formula	symmetry	case	functional	remark	result
hydrogen interstitial close to the amorphous Y2O3/amorphous SiO2 interface	-	5.6 Å into the amorphous Y2O3 from interface 2, bonded to 1 O + 1 Y at charge +1, bonded to 4 Y at charge -2	HSE	one site in one model; one charge is only metastable; the glass itself may hold the carrier; its depth differs with its charge; this method missed its lab check; includes rebonding	charge transition level above the a-Y2O3 VBM for -2 → -1, at the fixed geometry of the initial charge state 3.23 eV; structural relaxation energy after vertical charging, q = -2 to q = -1 2.16 eV; configuration coordinate displacement ΔQ for the -1/-2 transition 7.8 amu^½ Å
clean (111) surface of iridium	-	band of the symmetric C-H stretch of CH3 bonded to Si (3 modes per cell) at the reacting site after the step SiHMe3 → SiMe3* + H*, 1.0 nm² cell	r2SCAN+rVV10	such values missed their lab check in r2SCAN+rVV10; the product may have lower forms	ν̃_harm of the band's lowest-wavenumber component 2973 cm^-1; upper end of the band's harmonic frequency range 2980 cm^-1
Mo vacancy near the interface of a-HfO2 on single-layer MoS2	-	3.1 Å into the monolayer MoS2 from interface 2, at a site bonded to 6 S	HSE06+D3(BJ)	one site in one model; a broken-symmetry spin state; this method missed its lab check	isotropic S-33 hyperfine coupling constant of the atom with the largest spin density, charge state +3 18.6 MHz
carbon on the silicon site near the SiO2/Si3N4 interface	-	1.8 Å into the amorphous SiO2 from interface 2, at a site bonded to 1 N + 3 O	r²SCAN	one site in one model; one charge is only metastable; includes a wider rearrangement of the stack; its depth differs with its charge; the same calculation in HSE06 missed its lab check	thermodynamic transition level ε(0/-1) relative to the valence band maximum of amorphous Si3N4 5.08 eV
rutile (titanium(IV) oxide)	-	Mo substituting for Ti (Mo_Ti), charge 0, spin 1, about C2h symmetry, nucleus: O with 2 Ti at 1.96 to 1.97 Å and 1 Mo at 1.99 Å, 1.99 Å from the atom with the most spin, mean of 2 alike	r2SCAN on HSE06 geometries	in a test radical the isotropic part was over 25% off the all-electron value	¹⁷O Fermi contact term 1.11 MHz; ¹⁷O dipolar hyperfine coupling T (A∥ = a_iso + 2T) -1.55 MHz
alpha-aluminum(III) oxide	-	C–Ga complex (C_Al–Ga_Al), charge +2, spin 1/2, about C1 symmetry, nucleus: O with 3 Al at 1.86 to 2.02 Å, with the most spin	PBEsol on HSE06 geometries	-	¹⁷O Fermi contact term -23.9 MHz; ¹⁷O dipolar hyperfine coupling T (A∥ = a_iso + 2T) -83.5 MHz; ¹⁷O quadrupole coupling constant -7.61 MHz; Voronoi spin population of the atom 0.540 electrons
3C-SiC	F-43m	Co on Si's site, neutral, 1 unpaired electron, 1e20 defects/cm³	PBEsol (partly with r2SCAN force constants) + T-matrix and Boltzmann transport	the same calculation in r2SCAN missed its lab check; leaves out scattering by the defect's spin or reorientation; rough, as its spin state depends on the k-points; rough, as an atom is too loosely held to be harmonic	lattice contribution to thermal conductivity at 300 K including boundary scattering with Lb = 20 nm 27.2 W/(m K); lattice contribution to thermal conductivity at 300 K including boundary scattering with Lb = 100 nm 53.5 W/(m K); lattice contribution to thermal conductivity at 300 K including boundary scattering with Lb = 1000 nm 73.4 W/(m K)
C-type yttrium sesquioxide	-	Sb substituting for Y (Sb_Y), in its lowest form at each charge	HSE	not checked against measurements	ΔE_form at ε_vol = -1.5% (hydrostatic), q = -2, EF at VBM 201 meV; ΔE_form at ε_vol = +1.5% (hydrostatic), q = -2, EF at VBM -202 meV; change in defect formation energy at -2% biaxial strain in the (001) plane, most favorable orientation, charge state -2, Fermi level at the VBM 166 meV; change in defect formation energy at +2% biaxial strain in the (001) plane, most favorable orientation, charge state -2, Fermi level at the VBM -440 meV; change in defect formation energy at -1% strain under uniaxial stress along [110] for charge state -2, most favorable orientation, Fermi level at the VBM 12 meV; change in defect formation energy at +1% strain under uniaxial stress along [110] for charge state -2, most favorable orientation, Fermi level at the VBM -88 meV
hydrolytic Si–O bond scission of Si(OH)2–O in cyclic Si(OH)2O(SiH2O) (cluster model for strained SiO2) in water	-	3 further explicit waters, in pure water, associative path	r2SCAN-D4/SMD//B3LYP-D4	this method missed its lab check; no saddle was found, so a constrained structure stands in for it	free energy of the third transition state (Si-O bond breaking) with respect to the isolated reactants at 25 °C 18.2 kJ/mol
H-containing As vacancy near the interface of Al2O3 on an As-terminated GaAs(001) surface	-	0.7 Å into the GaAs from interface 1, the upper As-terminated (001) face of GaAs against Al2O3	HSE	one site in one model; includes a wider rearrangement of the stack; the defect moves or rebonds away from this site; its depth differs with its charge; not checked against measurements	binding energy (positive if bound) relative to interstitial H 7.3 Å into the GaAs, Fermi level at mid-gap of GaAs 2.13 eV; H binding energy, interstitial reference 7.3 Å into the GaAs (positive = bound), n-type limit with EF at the GaAs CBM 1.72 eV
low quartz (silicon(IV) oxide)	-	Hf–Zr complex (Hf_Si–Zr_Si), charge -1, spin 1/2, about C1 symmetry, nucleus: Zr with 4 O at 1.97 to 2.00 Å, part of the defect and with the most spin	r2SCAN on HSE06 geometries	hardly checked against measurements for such a metal; a lower, rearranged state exists; much of the isotropic part may be the PAW potential's error; the isotropic part is numerically unsure by about 3 MHz; the orbital term is left out, and may be large; the isotropic part lacks core polarization; in a test radical the isotropic part was over 25% off the all-electron value	a_iso(⁹¹Zr) -221 MHz
MoOBr2* dissociation into MoOBr* and Br* on Si-terminated Mo3Si(110) with 11.8 preadsorbed O atoms per nm²	-	1.35 nm² cell	harmonic transition-state theory on RPBE//rev-vdW-DF2	the surface itself rearranges; the layer rearranges into a higher form than its reference, and a lower one may exist; the layer has a lower arrangement that the search missed; the saddle has no imaginary mode on a rigid slab	log10 of the forward rate coefficient in s⁻¹ at 200 °C 11.6; log10 of the forward rate coefficient in s⁻¹ at 300 °C 11.7; log10 of the forward rate coefficient in s⁻¹ at 400 °C 11.8